Simulation summary

| compound | space group | method | N(E) within ~0.4 eV of E_F [states/eV per atom] |
|---|---|---|---|
| Rh-Zn compound RhZn13 | C2/m, No. 12 | PBEsol | 0.206 |